According to LDA on r2SCAN+rVV10 geometries, a short-circuited Cu(001)/wurtzite AlN(0001)/Cu(001) capacitor (thickness = 8 cation planes, misfit strain applied to the fcc Cu electrodes, abrupt interfaces and a single domain assumed) (remark: the same calculation in HSE06 missed its lab check; the electrode is strained by up to 6.4%) has a Φn (P pointing away from the interface) of 3.09 eV, a Φn (P pointing toward the interface) of 2.25 eV, a p-type SBH (polarization away from the interface) of 1.20 eV and an EF − EV at the interface that the polarisation points towards of 2.05 eV.
At the optB88-vdW//rev-vdW-DF2 level, Ir(CH2CHCH2)(CO)3* + O* -> Ir(CH2CHCH2)(CO)2* + CO2* on Ir (211) (remark: this method puts whole depositions too far uphill) shows a ΔrE for separately adsorbed species of -1.15 eV.
At the ωB97X-D3(BJ) level, gaseous Sn(dmamp)2⁻ (doublet, rearranged, anion of: bis(1-dimethylamino-2-methyl-2-propoxo)tin) (remark: the ion is at best metastable) shows a Hirshfeld charge of the tin atom of -0.03 e and a Hirshfeld atomic spin population of tin of 0.80.
According to r2SCAN ΔSCF, an In atom (with a share of the trapped electrons; neighbours O at 2.14, 2.18 and 2.20 Å; nearest metal In at 2.84 Å; 4.04 Å from the defect) at interstitial H (charge -1; as a hydroxyl; nearest metals Zn at 2.5 Å, Zn at 2.6 Å, Zn at 2.6 Å, In at 2.9 Å and In at 2.9 Å) in amorphous InGaZnO_x (In/Ga/Zn molar ratio 5/1/3) (remark: not checked against measurements; a learned potential made the glass; metals trap two of the electrons, and in HSE06 such forms are almost never as stable as charge +1; includes a lasting rearrangement of the glass; without the cell's charged background, about 0.2 eV higher per unit of positive charge) has a ΔEB(In 3d) with respect to the pristine-film In average of 0.02 eV.